Computed values

crystal & functional & remark & reaction energy ΔE for host + Ta(s) → Ta-substituted host + Si(s) [eV] & segregation energy ΔE$_{seg}$ referenced to a like site 4.1 Å beneath the surface (negative values favour this site) [eV] \\
\hline
Ta_Si in NbSi$_{2}$(10$\bar{1}$2) (Si termination, depth 1.9 Å) & rev-vdW-DF2 & this method missed its lab check on pure metals & 1.68 & -0.13 \\